{"compound": "Gd8Lu4Al17Si3O45N3", "space_group": "P1, No. 1", "method": "HSE06", "calculated lowest direct bandgap [eV]": 4.48, "calculated band gap in the presence of spin-orbit coupling [eV]": 4.43}
{"compound": "Cs4Ta3VN8", "space_group": "P-4", "method": "r²SCAN", "ΔE_f [eV/atom]": -1.1}
{"compound": "Sc5Ni3", "space_group": "P4/ncc, No. 130", "method": "r²SCAN", "ΔE_f [eV/atom]": -0.3}
{"compound": "NiPt2InTe2", "space_group": "P63/mmc, No. 194", "method": "r²SCAN", "remark": "the magnetic order is undecided", "max. atomic moment [Bohr magnetons]": 0.38, "saturation magnetisation μ_0M_s [T]": 0.05, "absolute value of the spin polarization at E_F [%]": 9, "energy gain of the FM state over the most stable alternative spin configuration [meV per magnetic atom]": 3}
{"compound": "Ga9Ge2SiBiAs5", "space_group": "P3m1, No. 156", "method": "r²SCAN", "magnetic moment per atom [μB per atom]": 0.0}
{"compound": "Tl2Ti2O7", "space_group": "Fd-3m, No. 227", "method": "r²SCAN+U", "cell volume per atom [Å^3/atom]": 12}
{"compound": "Cu2Th3S7", "space_group": "P21/c", "method": "r²SCAN", "rigidity modulus [GPa]": 23, "E [GPa]": 63}
{"compound": "Ta7Nb2Au4C6", "space_group": "P2/m", "method": "r²SCAN", "cell volume per atom [Å^3/atom]": 14}